[DFT-PBEsol] ordered Sc0.625Ga0.375N in P4mm, No. 99: elastic constant C13 = 142.2 GPa, elastic constant C33 = 385.6 GPa, elastic constant C44 = 162.2 GPa, Poisson's ratio (Hill average) = 0.222, longitudinal speed of sound in a polycrystal = 8.682 km/s, transverse speed of sound in a polycrystal = 5.189 km/s